Simulation summary

Within r2SCAN+rVV10, hexagonal Ba2PdAuSb2 (P-6m2) is found to have a N_5d(EF) of Ba in states/(eV·Ba atom) of 0.12, a N_4d(EF) of Pd in states/(eV·Pd atom) of 0.23, a N_5d(EF) of Au in states/(eV·Au atom) of 0.064, a N_5s(EF) of Sb in states/(eV·Sb atom) of 0.013 and a N_5p(EF) of Sb in states/(eV·Sb atom) of 0.32.
Within DFT-r2SCAN, monoclinic Ca2Pt2P (C2/c) is found to have a N_3d(EF) of Ca in states/(eV·Ca atom) of 0.27, a N_5d(EF) of Pt in states/(eV·Pt atom) of 0.30 and a N_3p(EF) of P in states/(eV·P atom) of 0.50.
Within r2SCAN+rVV10, orthorhombic Sr5Ge2P6 (Pbam) is found to have a N_4d(EF) of Sr in states/(eV·Sr atom) of 0.006, a N_4s(EF) of Ge in states/(eV·Ge atom) of 0.001, a N_4p(EF) of Ge in states/(eV·Ge atom) of 0.001 and a N_3p(EF) of P in states/(eV·P atom) of 0.041.
Rb2Zn3AcF12 (R-3m) was studied in DFT-r2SCAN, where its N_3d(EF) of Zn in states/(eV·Zn atom) equals 0.90, its N_6d(EF) of Ac in states/(eV·Ac atom) equals 0.018, its N_5f(EF) of Ac in states/(eV·Ac atom) equals 0.010 and its N_2p(EF) of F in states/(eV·F atom) equals 0.44.
Within r2SCAN+rVV10, La4BiTeSe2 (P2/m) is found to have a N_5d(EF) of La in states/(eV·La atom) of 0.67, a N_4f(EF) of La in states/(eV·La atom) of 0.15, a N_6s(EF) of Bi in states/(eV·Bi atom) of 0.002, a N_6p(EF) of Bi in states/(eV·Bi atom) of 0.13, a N_5s(EF) of Te in states/(eV·Te atom) of 0.002 and a N_5p(EF) of Te in states/(eV·Te atom) of 0.061.
Ba2Sn3Bi2 (C2/m) was studied in r2SCAN+rVV10, where its N_5d(EF) of Ba in states/(eV·Ba atom) equals 0.36, its N_5s(EF) of Sn in states/(eV·Sn atom) equals 0.079, its N_5p(EF) of Sn in states/(eV·Sn atom) equals 0.53, its N_6s(EF) of Bi in states/(eV·Bi atom) equals 0.041 and its N_6p(EF) of Bi in states/(eV·Bi atom) equals 0.37.
YMgCuGa (F-43m) was studied in DFT-r2SCAN, where its N_4d(EF) of Y in states/(eV·Y atom) equals 0.54, its N_3d(EF) of Cu in states/(eV·Cu atom) equals 0.068, its N_4s(EF) of Ga in states/(eV·Ga atom) equals 0.013 and its N_4p(EF) of Ga in states/(eV·Ga atom) equals 0.36.
orthorhombic TbPd2Si (Pnma) was studied in DFT-r2SCAN, where its N_5d(EF) of Tb in states/(eV·Tb atom) equals 0.48, its N_4d(EF) of Pd in states/(eV·Pd atom) equals 0.16 and its N_3p(EF) of Si in states/(eV·Si atom) equals 0.35.
cubic Zr3Ni6Ga2 (Im-3m) was studied in DFT-r2SCAN, where its N_4d(EF) of Zr in states/(eV·Zr atom) equals 1.37, its N_3d(EF) of Ni in states/(eV·Ni atom) equals 0.55, its N_4s(EF) of Ga in states/(eV·Ga atom) equals 0.017 and its N_4p(EF) of Ga in states/(eV·Ga atom) equals 0.56.
MgAg2Zn2 (P4/mbm) was studied in DFT-r2SCAN, where its N_4d(EF) of Ag in states/(eV·Ag atom) equals 0.022 and its N_3d(EF) of Zn in states/(eV·Zn atom) equals 0.003.
Within DFT-r2SCAN, orthorhombic Zr2Co3Ga5 (Ibam) is found to have a N_4d(EF) of Zr in states/(eV·Zr atom) of 0.53, a N_3d(EF) of Co in states/(eV·Co atom) of 0.42, a N_4s(EF) of Ga in states/(eV·Ga atom) of 0.011 and a N_4p(EF) of Ga in states/(eV·Ga atom) of 0.12.
Within DFT-r2SCAN, orthorhombic Ca5Ir (Pnma) is found to have a N_3d(EF) of Ca in states/(eV·Ca atom) of 0.44 and a N_5d(EF) of Ir in states/(eV·Ir atom) of 0.21.
tetragonal La5CoIn (P4/mmm) was studied in DFT-r2SCAN, where its N_5d(EF) of La in states/(eV·La atom) equals 1.19, its N_4f(EF) of La in states/(eV·La atom) equals 0.13, its N_3d(EF) of Co in states/(eV·Co atom) equals 0.56, its N_5s(EF) of In in states/(eV·In atom) equals 0.027 and its N_5p(EF) of In in states/(eV·In atom) equals 0.34.
Within DFT-r2SCAN, monoclinic Ni13In9 (C2/m) is found to have a N_3d(EF) of Ni in states/(eV·Ni atom) of 0.60, a N_5s(EF) of In in states/(eV·In atom) of 0.047 and a N_5p(EF) of In in states/(eV·In atom) of 0.29.
Y2IrCu (P4/mmm) was studied in DFT-r2SCAN, where its N_4d(EF) of Y in states/(eV·Y atom) equals 0.62, its N_5d(EF) of Ir in states/(eV·Ir atom) equals 0.34 and its N_3d(EF) of Cu in states/(eV·Cu atom) equals 0.12.
orthorhombic Ce3Sn5 (Cmcm) was studied in DFT-r2SCAN, where its N_5d(EF) of Ce in states/(eV·Ce atom) equals 0.64, its N_4f(EF) of Ce in states/(eV·Ce atom) equals 0.74, its N_5s(EF) of Sn in states/(eV·Sn atom) equals 0.071 and its N_5p(EF) of Sn in states/(eV·Sn atom) equals 0.36.